Calculated properties

Task: estimate the DFT-r2SCAN result for TiB2 in P6/mmm (AlB2-type structure, in shear on (0001) along [2-1-10], other stresses relaxed).
Answer: stored elastic energy under 1.4% shear deformation 1.4 meV per atom, stored elastic energy under 3.5% shear deformation 8.6 meV per atom, stored elastic energy under 7% shear deformation 34.0 meV per atom, stored elastic energy under 10.5% shear deformation 75.0 meV per atom, stored elastic energy under 14% shear deformation 129.6 meV per atom and stored elastic energy under 17.5% shear deformation 195.6 meV per atom

Task: estimate the r2SCAN ΔSCF on r2SCAN+rVV10 geometries result for an Ir atom (bonded to 5 C, and to 3 Ir of the surface) of intact adsorbed (1,3-cyclohexadiene)(methylcyclopentadienyl)iridium on pristine iridium (111) substrate (coverage 0.98 × 10¹⁴ cm⁻²) (remark: its lab check passed, but had no case like this; partly dissociated, with a bond stretched by over 18%; less sure for a transition metal in a compound).
Answer: binding energy of the Ir 4f7/2 photoemission line (zero at the Fermi level, calibrated using one measured line) 60.88 eV, Ir 4f7/2 chemical shift referenced to the substrate's own Ir 4f7/2 line 0.07 eV, initial-state contribution to the substrate-referenced iridium 4f7/2 binding-energy shift -0.46 eV and final-state relaxation term in BE(Ir 4f7/2) − BE(substrate Ir 4f7/2) 0.53 eV

Task: estimate the LAK on r2SCAN geometries result for an O atom (bonded to 2 Ga and 2 Zn; 3.57 Å from the defect) at an O vacancy with one H 2.6 Å away (charge -1; as H on metal; the missing O was bonded to 4 Zn; the metals nearest to the vacant site are Zn at 1.5 Å, Zn at 1.6 Å, Zn at 1.8 Å, Zn at 2.1 Å and Zn at 3.5 Å) in amorphous gallium zinc oxide with an atomic Ga:Zn ratio of 1:2 (remark: such values missed their lab check; a learned potential made the glass; metals trap two of the electrons, and in HSE06 such forms are almost never as stable as charge +1).
Answer: ¹⁷O quadrupolar coupling constant C_Q -3.25 MHz

Q: What does DFT-r2SCAN give for Ag on Zr's site in monoclinic ZrO2 in P21/c (net spin 1 μB at charge -2 and 0 μB at charge -3) (remark: such energies were too low in their lab check)?
A: The vertical emission energy for radiative electron capture at charge state -2 is 0.85 eV and the vertical absorption energy for exciting an electron from the defect at charge -3 to the conduction band is 2.87 eV.

Task: estimate the LAK ΔSCF on r2SCAN geometries result for an N atom (bonded to 1 Si at 1.86 Å and 5 Ti at 2.10 to 2.45 Å; bonded to the added Si; 0.9 Å into the electrode from the electrode's outer plane that the polarization points towards) at Si on Ti's site (in the electrode's outer plane that the polarization points towards) in a stack of o-Hf0.5Zr0.5O2 layer with TiN(111) contacts on both sides and a surplus of 5.6 O atoms per nm² (remark: atoms' shifts narrowly missed their lab check; one small model of the interface; the oxide has a head-to-head domain wall).
Answer: N 1s CEBE (zero at EF, scale calibrated to one measured line) 397.50 eV and N 1s core-level shift (CLS) referenced to the mean binding energy within the electrode in the absence of the defect 0.60 eV

Task: estimate the PBEsol on HSE06 geometries result for Mg replacing Hf paired with Ta replacing Hf in ferroelectric orthorhombic hafnium(IV) oxide (q = -2, S = 1/2, approximately C1 symmetry) (remark: the electron may be partly the host's own).
Answer: spin population summed over all Hf atoms 0.13 electrons, spin population summed over all Mg atoms 0.00 electrons, spin population summed over all O atoms 0.27 electrons and spin population summed over all Ta atoms 0.60 electrons

Q: What does harmonic transition-state theory on optB88-vdW//rev-vdW-DF2 give for the reaction Ni(CH2CHCH2)(Cp)* → Ni(CH2CCH2)(Cp)* + H* on Ni-terminated δ-Ni2Si(100) (axes b < a < c) (remark: the same calculation in rev-vdW-DF2 missed its lab check on barriers; an adsorbate's ring lies on the surface, and has nearly left its metal; the barrier may be too low, as DFT didn't follow the whole path; DFT didn't follow the whole path)?
A: The 200 °C forward rate constant, log10(k/s⁻¹) is -2.6, the 300 °C forward rate constant, log10(k/s⁻¹) is 0.2, the 400 °C forward rate constant, log10(k/s⁻¹) is 2.2 and the log10 of the backward rate constant in site⁻¹ s⁻¹ at 300 °C and unit coverages is 2.8.

Q: What does HSE06 on r2SCAN geometries give for AlN (P63mc) with Se on 6.25% of the N sites (3.0×10²¹ cm⁻³) (periodic array of neutral dopants, at the undoped r2SCAN lattice, no spin-orbit coupling) (remark: not checked against measurements; the structure may be peculiar to so small a cell)?
A: The M_tot per dopant is 1 μB, the on-site magnetic moment of selenium is 0.00 μB and the magnetic moment on the nearest neighbors of Se is 0.23 μB.